compound; symmetry; system; functional; remark; result
Sc4Sb3AsO12; No. 160; -; HSE; -; conduction-band effective mass 0.66 m0
La2TiIr4Ge3; No. 115; neutral V_Ir (site 2 of 3), 30-atom cell, from the pure elements; SCAN+rVV10; doubtful: it includes the strain energy of another functional's geometry; defect formation energy 1.94 eV
Mg3Pt7; C2/m; (100) surface, 6.9 Å film; HSE; -; work function Φ 4.16 eV
Co3Cu; P4/mmm; -; PET-OMat-S (machine-learned potential); without LO-TO splitting; highest phonon wavenumber at q = 0 (without LO–TO splitting) 260 cm^-1
BaNi2Ga2; I4/mmm; (100) surface, 6.2 Å film; GGA-PBEsol; -; calculated energy gap 0.00 eV
CuMoO4-III; -; (100) face, 13.9 Å film; PET-OMat-S (machine-learned potential); not the ground state; surface formation energy 1.94 J m⁻²
Sr2PtSn6; No. 164; (10-10) face, 11.6 Å film; GGA-PBEsol; -; work function Φ 3.26 eV
Co2Ga2Ge; P-3m1; (10-10) surface, 3.4 Å film; r²SCAN; -; work function Φ 4.53 eV
HfNi7As2; No. 139; (100) face, 3.7 Å film; DFT-LDA; -; work function Φ 4.28 eV
CsScS2; R3m; -; GGA-PBEsol; without LO-TO splitting; highest phonon wavenumber at q = 0 (without LO–TO splitting) 319 cm^-1
ordered Cd0.25Hg0.5Zn0.25S; No. 121; -; HSE; -; "unit-cell parameter a 5.793 angstrom; cell parameter along the c axis 11.53 angstrom; theoretical density 6.070 g/cm3; mean NN distance 2.435 angstrom; shortest interatomic contact 2.363 angstrom"
PtRh2S4; No. 141; Se_S, 1 in 16; r2SCAN+SOC; -; DOS near EF (about ±0.4 eV) 0.508 states/eV per atom
Y4Bi3PS4; No. 121; -; PET-OMat-S (machine-learned potential); -; ΔEf -1.29 eV per atom
Li2MnF5; C2/c; -; r2SCAN+rVV10; -; "calculated maximum gap around the Fermi energy 1.699 eV; calculated HOMO-LUMO gap 1.699 eV"
LaRu2Si2N; No. 139; Ge_Si, 25% Ge; r²SCAN; -; "unit-cell parameter a 4.109 angstrom; cell parameter along the c axis 11.63 angstrom; average distance from the dopant atom to the nearest neighboring atom 1.853 angstrom; lattice volume change on a per-atom basis 2.098 %"
Au3AgSn3; R-3; (0001) surface, 11.5 Å film; PET-MAD-S 1.6 (machine-learned potential); -; surface formation energy 0.42 J m⁻²